DFT results

crystal	space group	system	theory	largest screened d-shell local moment in the paramagnetic phase [Bohr magnetons]	largest instantaneous d-shell moment m_inst [Bohr magnetons]
Ta2WVS8	Imm2	neutral Ta vacancy, 24-atom cell	PBEsol+DMFT	0.343	1.817